With DFT-LDA, we obtain for the neutral Va<sub>O</sub> defect in MnHfO<sub>3</sub> in R3c (supercell of 40 atoms) a total magnetization of the cell of 0.000 Bohr magnetons and a largest atomic spin magnetic moment of 3.778 Bohr magnetons.
Calculations on Rh<sub>3</sub>Al (0001) in P6<sub>3</sub>/mmc (4.3 Å thick film) with r2SCAN meta-GGA yield a WF of 4.80 eV.
With MACE-MPA-0 (machine-learned potential), we obtain for HfTi2N3 in P-3m1 an elastic stiffness c44 of 165.8 GPa, a Poisson's ratio (Hill) of 0.254, a polycrystalline longitudinal sound velocity of 7.325 km/s, a polycrystalline transverse sound velocity of 4.206 km/s and a Debye temperature from elastic constants of 638.8 K.
Calculations on CoNiSi<sub>4</sub> (101) in P4/mmm (6.2 Å thick film) with DFT (PBEsol) yield a WF of 5.06 eV.
Calculations on MnPSe<sub>3</sub> in R-3 with HSEsol (remark: not the ground state) yield a net magnetization of 1.00 μB per atom.
Calculations on ordered W<sub>0.75</sub>Mo<sub>0.25</sub>Si<sub>2</sub> (010) in Cmmm (3.9 Å thick film) with vdW-DF-cx (remark: doubtful: it includes the strain energy of another functional's geometry) yield an E<sub>surf</sub> of 2.80 J m⁻².
Calculations on SnPtSe<sub>4</sub> (110) in Imma (5.4 Å thick film) with r2SCAN meta-GGA yield a calculated band-gap energy of 0.23 eV.
Calculations on Au<sub>3</sub>AgIn in P3m1 with r2SCAN meta-GGA (remark: doubtful) yield an electronic DOS in a window of about ±0.4 eV centered on the Fermi energy of 0.364 states/eV per atom.